{"formula": "Si: silicon with 1 Al and 1 F added, in charge state +1, structure 80a440", "xc": "PBEsol", "relative energy (starting structure = 0) [eV]": 0.35}
{"formula": "HfO2: monoclinic HfO2 with 2 O added, in charge state −2, structure 775022", "xc": "PBEsol", "relative energy (starting structure = 0) [eV]": -0.09}
{"formula": "SiO2: α-quartz with 2 O removed, structure 0e43fa", "xc": "r2SCAN", "relative energy (starting structure = 0) [eV]": 0.02}